ZnSnF6 (Pm) (-1% biaxial strain in the (100) plane) was studied in PBE+D3(BJ), where its calculated smallest direct gap equals 1.923 eV.
α-nickel(II) sulfide was studied in DFT-r2SCAN, where its frequency of the lowest Γ-point optical mode (negative values denote imaginary frequencies) equals 99.94 cm^-1.
hexagonal close-packed lanthanum (+3% (0001) biaxial strain) was studied in PET-OMat-S (machine-learned potential), where its strain-induced change in total energy equals 6.589 meV per atom and its direction-averaged in-plane stress σip (positive for tension) equals 0.873 GPa.
orthorhombic TlGaSeTe (Fmmm, No. 69) (-1% axial strain in the [100] direction) was studied in DFT-PBE, where its maximum first-shell bond length around thallium equals 3.585 Å and its average strain perpendicular to the loading direction equals 0.245 %.
Within DFT-PBEsol, trigonal CdBe3S3Se (P3m1, No. 156) is found to have a static dielectric constant κ of 8.
Within DFT-r2SCAN, rhombohedral ordered In0.5Ga0.5P0.75As0.25 (R3m, No. 160) (+1% axial strain in the [0001] direction) is found to have a strain-induced change in total energy of 0.951 meV per atom and a uniaxial normal stress (compression negative) of 1.308 GPa.
Within DFT-r2SCAN, LiScO2 (P63/mmc) is found to have an E_f of -3.1 eV/atom.
Cs2AgSbI6 (P4/mmm) (-0.75% uniaxial strain along [110]) was studied in MACE-MPA-0 (machine-learned potential), where its average volume per atom equals 46 Å³/atom.
orthorhombic MnGeO4 (Cmmm, No. 65) was studied in revPBE, where its max. atomic spin moment ms equals 2.603 μ_B.
Within PET-OMAD-S (machine-learned potential), AgCu2Al6 (P2/m) is found to have a frequency of the lowest Γ-point optical mode (negative values denote imaginary frequencies) of 36.38 cm^-1.
orthorhombic Ti3Al5 (Pmmm, No. 47) (+3% (010) biaxial strain) was studied in DFT-PBEsol, where its lattice parameter along the a axis equals 3.998 Å, its unit-cell edge length b equals 3.907 Å, its lattice parameter c equals 8.297 Å, its D_calc equals 3.568 g/cc, its mean NN distance equals 2.780 Å and its shortest bond length from Al to its first coordination sphere equals 2.758 Å.
trigonal ZrPt2SeTe5 (P3m1, No. 156) was studied in DFT (LDA) (remark: doubtful: it includes the strain energy of another functional's geometry), where its E_f equals -0.6 eV/atom.